Calculated properties

Q: What does r2SCAN give for cubic CrAu3 [Pm-3m, cubic]?
A: The net spin moment is 1.15 μB per atom.

Task: estimate the r²SCAN+U result for triclinic Cu3V2F12·12H2O [P-1, triclinic].
Answer: net spin moment 0.02 μB per atom

Q: What does r2SCAN give for Sr6GaRu2O12 [C2/m]?
A: The net spin moment is 0.24 μB per atom.

Task: estimate the r²SCAN+rVV10 result for monoclinic La12Co5Pt [C2/m, monoclinic].
Answer: net spin moment 0.07 μB per atom

Task: estimate the r2SCAN result for monoclinic Sc2NiSi2 [C2/m, monoclinic].
Answer: net spin moment 0.13 μB per atom

Q: What does r2SCAN give for Sr3RuO6 [P1]?
A: The net spin moment is 0.07 μB per atom.

Task: estimate the r²SCAN+U result for trigonal LiCaCeCl6 [P-31c, trigonal].
Answer: net spin moment 0.11 μB per atom

Q: What does r2SCAN give for tetragonal ordered Zr0.2Ti0.8Pd [P4/mmm, tetragonal]?
A: The net spin moment is 0.00 μB per atom.

Q: What does r2SCAN give for tetragonal Ce2SnO2 [I4/mmm, tetragonal]?
A: The net spin moment is 0.00 μB per atom.

Task: estimate the r²SCAN+rVV10 result for orthorhombic GdO(IO3) [Pca21, orthorhombic].
Answer: net spin moment 0.00 μB per atom

Task: estimate the r²SCAN+U+rVV10 result for K2MoI4Cl2 [C2/m].
Answer: net spin moment 0.22 μB per atom

Q: What does r²SCAN+U give for monoclinic AgCu3F6 [C2/m, monoclinic]?
A: The net spin moment is 0.00 μB per atom.

Task: estimate the r2SCAN result for trigonal Ta2NbFe8Al [P3m1, trigonal].
Answer: net spin moment 1.33 μB per atom

Q: What does r²SCAN+U give for monoclinic K2MgFeCl6 [C2/m, monoclinic]?
A: The net spin moment is 0.00 μB per atom.

Q: What does r2SCAN give for tetragonal FeRh9Ga2 [P4/mmm, tetragonal]?
A: The net spin moment is 0.00 μB per atom.

Q: What does r2SCAN give for rhombohedral Li4MnPu3Se8 [R-3m, rhombohedral]?
A: The net spin moment is 1.19 μB per atom.

Q: What does r2SCAN give for orthorhombic ScZr2In3 [Cmmm, orthorhombic]?
A: The net spin moment is 0.00 μB per atom.

Task: estimate the r²SCAN+U+rVV10 result for triclinic MoH2Br6 [P-1, triclinic].
Answer: net spin moment 0.22 μB per atom

Q: What does r2SCAN give for Hf2Mn2Ga [P4/mbm]?
A: The net spin moment is 1.05 μB per atom.

Q: What does r2SCAN give for GaCrTi3Se8 [R3m]?
A: The net spin moment is 0.00 μB per atom.

Q: What does r2SCAN give for orthorhombic Ba6SrCa2 [Fmmm, orthorhombic]?
A: The net spin moment is 0.05 μB per atom.

Q: What does r2SCAN give for tetragonal Mn2Pt9Sb [P4/mmm, tetragonal]?
A: The net spin moment is 0.00 μB per atom.

Q: What does r2SCAN give for orthorhombic Sc6GaP2 [Immm, orthorhombic]?
A: The net spin moment is 0.00 μB per atom.

Q: What does r²SCAN+U give for triclinic LiMnV(PO4)2F2 [P1, triclinic]?
A: The net spin moment is 0.00 μB per atom.

Task: estimate the r2SCAN result for orthorhombic MoCrNiRu [Pmmm, orthorhombic].
Answer: net spin moment 0.00 μB per atom

Q: What does r²SCAN+U+rVV10 give for CsInVBr6 [P312]?
A: The net spin moment is 0.00 μB per atom.

Q: What does r²SCAN+U+rVV10 give for monoclinic RbK2MnBr6 [P21/c, monoclinic]?
A: The net spin moment is 0.40 μB per atom.

Task: estimate the r2SCAN result for rhombohedral Li15Ta16O48 [R3, rhombohedral].
Answer: net spin moment 0.01 μB per atom

Task: estimate the r2SCAN result for cubic HfFeRuAl [F-43m, cubic].
Answer: net spin moment 0.00 μB per atom

Task: estimate the r2SCAN result for Na3Sc2TcO6 [C2/m].
Answer: net spin moment 0.00 μB per atom

Task: estimate the r2SCAN result for Fr4OsO6 [R-3c].
Answer: net spin moment 0.00 μB per atom

Task: estimate the r2SCAN result for orthorhombic Co2CuSnGe [Pmma, orthorhombic].
Answer: net spin moment 0.22 μB per atom